Computed values

Q: What does HSE06 ΔSCF on r²SCAN+rVV10 geometries give for a surface Al atom (bonded to 3 N, and to N of the adsorbate; level with the adsorbate-free surface's top heavy atom) beside intact adsorbed Hf(NEtMe)4 on bare AlN (10-10) substrate (at a coverage of 0.59/nm²) (remark: its lab check passed, but had no case like this; partly dissociated, with a bond stretched by over 18%; at best metastable, as a reacted form is lower)?
A: The Al 2p3/2 core-level shift with respect to the substrate line is 0.53 eV.